Computed values

Calculations on N at a vacancy of Ir near Ir on Al's site in IrAl (space group Pm-3m) with PBEsol (remark: not checked against measurements; may not be converged with the cell's size) yield a formation energy relative to that of interstitial N next to a vacancy of Al of -0.97 eV.

With RPBE, we obtain for Ru diffusion along the Σ3 (111)[1-10] symmetric tilt grain boundary in fcc Rh (remark: the same calculation in r2SCAN missed its lab check; not relaxed in its magnetic state) an activation energy in the easiest direction minus the bulk value of -0.46 eV and an activation energy of the triple product sδD_gb minus that of bulk diffusion (easiest direction) of -0.48 eV.

Calculations on the reaction O2 → O* + O* (dissociative adsorption) on unpassivated Co(0001) surface (surface cell area 0.84 nm²) with r2SCAN+rVV10 yield a ZPE correction to the adsorption energy of the unreacted adsorbed state of 0.03 eV and a ZPE contribution to the overall reaction energy, from the separated reactants to the product of 0.06 eV.

Calculations on a V_O–2F cluster near the Al₂O₃/4H-SiC(0001) heterointerface (0.8 Å into a-Al₂O₃ from interface 1 (a-Al₂O₃ on Si-face (0001) 4H-SiC)) with r2SCAN (remark: one site in one model; includes a wider rearrangement of the stack; not checked against measurements) yield an E_b relative to 2 free F atoms (positive if bound), at fixed charge q = 0 of 11.29 eV, a binding energy (positive if bound) relative to 2 free F atoms (Fermi level at mid-gap of 4H-SiC) of 11.29 eV and a binding energy (positive if bound) relative to 2 free F atoms (Fermi level at the CBM of 4H-SiC) of 11.29 eV.